DFT results

LiMnP [Pnma], (2 0 1) face by r²SCAN → specific surface energy 0.68 J m⁻²
CrSeI [P3m1], (01-13) face by r²SCAN+rVV10 (remark: may be polar) → specific surface energy 0.40 J m⁻²
CoMoN2 [P6_3/mmc], (10-14) face, no spin by PBEsol → specific surface energy 2.15 J m⁻²
BaSO4 [Pnma], (1 1 0) face by r²SCAN → specific surface energy 0.50 J m⁻²
MgMn2N2 [C2/m], (1 0 0) face by r²SCAN → specific surface energy 1.69 J m⁻²
Mn3FeTe6 [P-31c], (2-1-12) face by r²SCAN → specific surface energy 0.26 J m⁻²
NbMoMn4InSn [P4/mmm], (113) surface by r²SCAN → specific surface energy 1.47 J m⁻²
LiAlW2N4 [P-3m1], (0001) face by r²SCAN (remark: may be polar) → specific surface energy 2.20 J m⁻²
MgAl2Se4 [I-4], (1 1 0) face by r²SCAN+rVV10 → specific surface energy 0.72 J m⁻²
NaNi4O8 [C2/m], (0 0 1) face by r²SCAN → specific surface energy 0.86 J m⁻²
CdSnAs2 [R-3m], (11-26) face by r²SCAN+rVV10 → specific surface energy 0.58 J m⁻²
FeBeSi [P4/nmm], (0 0 1) face, no spin by r²SCAN → specific surface energy 2.18 J m⁻²
YZrMn2C2 [P-4m2], (0 0 1) face by r²SCAN+rVV10 (remark: perhaps lowered by a distortion) → specific surface energy 1.78 J m⁻²
Mn2CuIn [F-43m], (1 1 0) face by r²SCAN → specific surface energy 1.18 J m⁻²
Be9BO9N [Pmm2], (010) surface by r²SCAN → specific surface energy 1.48 J m⁻²
TiTa2W2B4C3 [P-6m2], (20-23) face by PBEsol → specific surface energy 3.74 J m⁻²